According to r2SCAN, an O atom (bonded to 2 Ga and 2 Zn at 1.85 to 2.08 Å) in amorphous gallium-zinc oxide (1:1 Ga:Zn) (quenched structure 4, no defects) (remark: such values missed their lab check; a learned potential made the glass) has a quadrupole coupling C_Q of ¹⁷O of 2.05 MHz and a field-gradient asymmetry η of 0.59.
According to HISS, O vacancy with 2 added H atoms near the monoclinic HfO$_{2}$(001)/amorphous SiO$_{2}$ interface (5.9 Å from interface 1, on the monoclinic HfO$_{2}$ side) (remark: one site in one model; an unsure charge correction; its depth differs with its charge; not checked against measurements) has a binding energy (positive if bound) relative to 2 free H atoms (Fermi level at the CBM of monoclinic HfO2) of 6.46 eV.
At the ωB97M-V/C-PCM//B3LYP-D4 level, the aqueous cleavage of the Si-O bond of SiF3-OSiH3 (a cluster model of SiO2) by HF2⁻ (no further explicit waters, etchant at 1 mol/L, associative path) (remark: this method missed its lab check; with so few waters the separated reactants lie too high, so the etchant seems too reactive) shows a Gibbs energy of the first intermediate relative to the separated reactants (adduct, 25 °C) of -31.2 kJ/mol, a Gibbs energy of the second transition state relative to the separated reactants (Si-F forms and H transfer, 25 °C) of 31.2 kJ/mol, a Gibbs energy of the second intermediate relative to the separated reactants (adduct, 25 °C) of -42.4 kJ/mol, a Gibbs energy of the third transition state relative to the separated reactants (Si-O breaks, 25 °C) of -31.0 kJ/mol and a Gibbs energy of the product complex relative to the separated reactants (25 °C) of -48.2 kJ/mol.
At the r²SCAN+rVV10 level, the band of the Si-B stretch of BH2 bonded to Ge and Si (one mode per cell) at the reacting site after the step BH3(g) → BH2* + H* (at the two atoms of one dimer (bare Si and bare Ge)) on Si(001)-(2×1):H surface (termination intact outside the sites involved) (2.4 nm² surface cell) (remark: other bonds also changed, which the equation doesn't show; the product may have lower forms) shows a mean length of the stretching bonds of 2.082 Å and a Cartesian force constant between the bond's two atoms (along the bond) of 5.3 eV/Å².
According to LDA, substoichiometric polar Pca2_1 ZrO$_{2}$ with uncompensated oxygen vacancies occupying 1.56% of the O sublattice ((001) film, -2% biaxial strain, Zr$_{32}$O$_{63}$ supercell, uniform switching with O crossing the cation planes via Pbcm) (remark: the same calculation in r2SCAN+rVV10 missed its lab check; real films switch at far lower fields) has an intrinsic coercive field from the path's steepest slope (forward) of 16.8 MV/cm and an intrinsic coercive field from the path's steepest slope (backward) of 17.0 MV/cm.
At the r²SCAN molecular dynamics level, the recoil ejection of MoH from the surface of H/Mo(110) at a coverage of 21.5 atoms/nm² (recoil of 10.29 eV along the outward normal given to the entire MoH group with the ligands it shares with neighbours, 10 Mo–Mo, 3 Mo–H and 1 H–Mo bonds to the surface, Mo 1.17 Å beneath the top atom, cell area 0.84 nm², 0 K, one trajectory, leaving fragment counted as the kicked atoms and ligands that stayed on, excluding any that detached) shows a kinetic energy of the departing fragment along the normal (at 111.9 fs) of 1.47 eV, a kinetic energy of the departing fragment along the normal (at 145.61 fs) of 0.86 eV and a kinetic energy of the departing fragment along the normal (at 187.99 fs) of 0.60 eV.
According to RPBE//rev-vdW-DF2, the reaction CH3C(CH3)NCCH3* → CH3C(CH2)NCCH3* + H* on Al/Cu-terminated θ-CuAl2(101) has an activation barrier from the adsorbed reactant of 0.99 eV.
At the DLPNO-CCSD(T)/CBS//B3LYP-D4 plus ωB97M-V/SMD solvation level, the aqueous cleavage of the Si-Br bond of Si(SiH3)3-Br (a cluster model of silicon after a halogen's etch) by OH⁻ (no further explicit waters, etchant at 1 mol/L, direct path with no adduct) (remark: this method missed its lab check; the change with temperature is unreliable; rough, as its top isn't a saddle; with so few waters the barrier may be far off) shows a log10 of the Eyring rate per bond in s⁻¹ (80 °C, 1 mol/L of etchant) of 9.0.
According to r²SCAN with HSE06 band edges, Au on Ga's site in GaAl3P4 (P-43m) (an ordered alloy) has a highest stable charge of 1 e and a lowest stable charge of -2 e.
According to transition-state theory on r²SCAN+rVV10, Ti/Cu(110) (single adatom, 1.5% biaxial tensile strain) (remark: not checked against measurements; the adatom is metastable, as it's lower once it enters or rearranges the surface) has a rate per path of hopping in the second easiest direction (25 °C) of 2.5e-13 s⁻¹, a rate per path of hopping in the second easiest direction (100 °C) of 2.9e-08 s⁻¹, a rate per path of hopping in the second easiest direction (250 °C) of 0.017 s⁻¹ and a rate per path of hopping in the second easiest direction (400 °C) of 27 s⁻¹.
At the optB88-vdW on rev-vdW-DF2 geometries level, an ordered monolayer of the carboxylic acid C11H5F17O2 (R-COOH → RCOO* + H*, R = 1H,1H,2H,2H-perfluorodecyl, H* on a surface anion) on bare GaN(10-10) (remark: not checked against measurements; a small difference, which magnifies errors) shows a reaction energy per added molecule (on going from 2.03 to 2.43 per nm², negative if favourable) of -4.6 eV and a reaction energy per added molecule (on going from 2.43 to 3.04 per nm², negative if favourable) of -5.5 eV.
At the HSE06 level, substitutional nitrogen on the oxygen site neighboring substitutional tin on the gallium site ($\mathrm{N_{O}}$–$\mathrm{Sn_{Ga}}$) in monoclinic Ga$_{2}$O$_{3}$ (charge +1, spin 1/2, on the Ga site with 6 O at a mean 2.00 Å and the O site with 3 Ga at a mean 1.87 Å, about Cs symmetry, nucleus: Ga with 6 O at 1.93 to 2.09 Å, 3.42 Å from the atom with the most spin) (remark: the isotropic part lacks core polarization) shows an isotropic ⁶⁹Ga hyperfine coupling a of -5.36 MHz and an axial ⁶⁹Ga hyperfine coupling b (A∥ = a + 2b) of 0.38 MHz.
According to LAK ΔSCF on r²SCAN geometries, a Zn atom (with a share of the trapped electrons; neighbours O at 1.98, 2.04 and 2.05 Å; nearest metal Ga at 2.44 Å; 3.76 Å from the defect) at interstitial H (charge -1; as a hydroxyl; nearest metals Zn at 2.4 Å, In at 2.7 Å, In at 3.1 Å, Ga at 3.1 Å and Ga at 3.2 Å) in a-In–Ga–Zn–O with cation ratio In:Ga:Zn = 4:1:1 (remark: not checked against measurements; a learned potential made the glass; it may ionize in a larger cell; metals trap two of the electrons, and in HSE06 such forms are almost never as stable as charge +1; includes a lasting rearrangement of the glass; without the cell's charged background, about 0.2 eV higher per unit of positive charge) has a core-level Zn 2p binding-energy shift (relative to its element's mean in the defect-free film) of -0.51 eV.
According to DD-PBE0 on HSE06 geometries, substitutional silver on the zinc site neighboring substitutional nitrogen on the oxygen site ($\mathrm{Ag_{Zn}}$–$\mathrm{N_{O}}$) in wurtzite ZnO (P6$_{3}$mc) (charge +3, spin 1/2, about Cs symmetry, nucleus: Zn with 3 O at 1.89 to 1.93 Å, 2.82 Å from the atom with the most spin, mean of 2 alike) (remark: the isotropic part lacks core polarization) has an isotropic ⁶⁷Zn hyperfine coupling a of 3.03 MHz and an axial ⁶⁷Zn hyperfine coupling b (A∥ = a + 2b) of 1.10 MHz.
According to DD-PBE0 on HSE06 geometries, substitutional carbon on the nitrogen site neighboring substitutional carbon on the nitrogen site ($\mathrm{C_{N}}$–$\mathrm{C_{N}}$) in sinoite (Si$_{2}$N$_{2}$O) (charge -1, spin 1/2, about C1 symmetry, nucleus: Si with 1 O at 1.63 Å, 2 N at 1.73 to 1.74 Å and 1 C at 1.78 Å, 1.78 Å from the atom with the most spin) has a net spin on the atom (in its Voronoi cell) of 0.020 electrons.
At the HSE06 level, substitutional lanthanum on the aluminum site ($\mathrm{La_{Al}}$) in corundum (Al$_{2}$O$_{3}$) (spin magnetic moments of 1 and 0 μB in charge states +1 and 0, respectively) (remark: the carrier changes its orbital on the way; such barriers missed their lab check, and real ones can be far lower) shows a Marcus capture barrier (hole capture at charge 0) of 0.05 eV.
According to HSE06 ΔSCF on r²SCAN+rVV10 geometries, a C atom (in C5H16NSi, which has no bond to the surface; bonded to 3 H and Si; one of 3 alike) of reacted SiMe3(NMe2) (turned into C5H16NSi (with H from the slab, with no bond to the surface)) on a-Ta$_{2}$O$_{5}$ functionalized with OH at 4.7 groups/nm² (adsorbed at a surface density of 0.79 × 10¹⁴ per cm²) (remark: not checked against measurements; one small patch, and a learned potential made the glass; the surface is metastable, as it has a lower form; other products may be lower) has a core-level C 1s binding-energy shift (relative to C bonded to 3 H and Si in gaseous SiMe3(NMe2)) of 0.13 eV.
According to PBEsol, copper as a solute on the (111) face of Al (Fm$\bar{3}$m) (Cu substituting for an edge Al atom of the close-packed B-type step (triangular microfacet) on unreconstructed vicinal (332), terrace width 13.1 Å, one Cu per 8.5 Å of step) (remark: converged only to about 0.04 eV) has a change in the work function from the clean surface's of 0.02 eV.
According to TASK, a Si dangling bond (backed by three O) with added S near the interface of SiO2 on Si0.75Ge0.25(110) strained to Si (within non-crystalline SiO$_{2}$, 4.3 Å from interface no. 2) (remark: one site in one model; one charge is only metastable; a lower structure may be missing; the same calculation in HSE06 missed its lab check) has a transition level above valence band of Si0.75Ge0.25 (0/-1) of -0.13 eV.
At the HISS level, interstitial-type H defect near the boundary of non-crystalline Al$_{2}$O$_{3}$ on non-crystalline Si$_{3}$N$_{4}$ (4.0 Å deep in the amorphous Si$_{3}$N$_{4}$ measured from interface #2, number of N bonds 1 for charge +1 e and 1 for charge -1 e) (remark: one site in one model; the H stays a proton, with its electrons on the stack's own atoms; the same calculation in HSE06 missed its lab check) shows a transition level above valence band of amorphous Si3N4 (+1/-1) of 3.47 eV.
At the r2SCAN level, a Ga vacancy near the interface of Al2O3 on As-terminated In0.5Ga0.5As(001) (8.3 Å into the In0.5Ga0.5As from interface 1, the upper As-terminated (001) face of In0.5Ga0.5As against Al2O3, at a site bonded to 4 As, Fermi level at the VBM of In0.5Ga0.5As, against α-Ga) (remark: one site in one model; not converged with the cell's size; not checked against measurements) shows a formation energy (charge -2) of 3.68 eV.
At the r2SCAN level, an O atom (bonded to 1 Ga and 2 Zn; 2.99 Å from the defect) at interstitial H (charge -1; as a hydroxyl; nearest metals Ga at 2.3 Å, Zn at 2.6 Å, Zn at 2.7 Å, Ga at 2.7 Å and Ga at 3.4 Å) in amorphous Ga-Zn oxide (Ga:Zn = 1:5) (remark: such values missed their lab check; a learned potential made the glass; metals trap two of the electrons, and in HSE06 such forms are almost never as stable as charge +1) shows a quadrupole coupling C_Q of ¹⁷O of 5.07 MHz and a field-gradient asymmetry η of 0.49.
According to r2SCAN, substitutional gallium on the nitrogen site ($\mathrm{Ga_{N}}$) in Ti$_{2}$CN (I4$_{1}$/amd) (alloy with ordered site occupancies) has a Bader charge of Ga of -0.84 e, a magnetic moment of Ga of 0 μB, a relaxation volume of 13.2 Å³ and a shortest Ga-Ti distance of 2.33 Å.
According to r²SCAN+rVV10, a Si atom (bonded to 4 Cl, and to 2 O of the surface) of intact adsorbed SiCl4 on hydroxylated monoclinic ZrO$_{2}$ ($\bar{1}$11) facet with 4.5 μ-OH groups per nm² (adsorbed at a surface density of 0.75 × 10¹⁴ per cm²) (remark: partly dissociated, with a bond stretched by over 18%; a bond of the surface opens) has a shortest bond length Si-Cl of 2.15 Å, a longest bond length Si-Cl of 2.47 Å, a shortest bond length Si-O (to the surface) of 1.74 Å, a longest bond length Si-O (to the surface) of 1.75 Å and a height above the adsorbate-free surface's top heavy atom of 1.1 Å.